- potassium tetratitanate [C2/m], at 8 GPa: r²SCAN hole eff. mass (directional harmonic avg.) 5.476 m_0
- Sr5O4Se [C2/m]: r²SCAN (remark: doubtful) hole eff. mass (directional harmonic avg.) 0.714 m_0
- TaCoSi [F-43m]: PBEsol (remark: doubtful) hole eff. mass (directional harmonic avg.) 0.671 m_0
- calcium palladium selenide (Ca4PdSe6) [R-3c]: mBJ hole eff. mass (directional harmonic avg.) 0.381 m_0
- cesium cadmium titanium oxide (Cs2CdTiO4) [I-4]: LDA (remark: doubtful) hole eff. mass (directional harmonic avg.) 2.296 m_0
- strontium manganese tungsten oxide (SrMnWO6) [P312]: vdW-DF-C09 hole eff. mass (directional harmonic avg.) 1.737 m_0, maximum atom-resolved spin moment 2.689 μB
- MgPb3S2Se2 [R3m]: PBEsol hole eff. mass (directional harmonic avg.) 0.158 m_0
- CsNaO2 [C2/c]: PBEsol hole eff. mass (directional harmonic avg.) 2.369 m_0
- HgSe [P3221], +1.6% uniaxial strain along [1-100]: HSE06 (remark: doubtful: two programs disagree under PBEsol) hole eff. mass (directional harmonic avg.) 1.162 m_0; vs experimental value: unstrained HgSe (zinc blende, F-43m): hole mass 0.78 m_e (single value)
- C10H8I2N2Pt [C2/c]: TM (remark: doubtful) hole eff. mass (directional harmonic avg.) 3.139 m_0
- GaAl2As3 [P3m1], +3.6% biaxial strain in the (0001) plane: MGGAC hole eff. mass (directional harmonic avg.) 0.294 m_0
- YTaN2O [Pmc21]: PBEsol hole eff. mass (directional harmonic avg.) 0.890 m_0